Calculated properties

crystal, system, method, remark, wave number (harmonic) [cm^-1], harmonic frequency with H replaced by D [cm^-1]
"SiO2 (amorphous, surface OH: 4.1 nm⁻²)", "band of the antisymmetric Si-O stretch of O bonded to C and Si (mixed with the O-C stretch of CH3 bonded to O; one mode per cell) at the reacting site after the step O-H* + Si(nPr)(OMe)3 → O-Si(OMe)3* + C3H8, 1.5 nm² cell", r²SCAN+rVV10, "such values missed their lab check in r2SCAN+rVV10; one small patch, and a learned potential made the glass; the product may have lower forms", 870, 826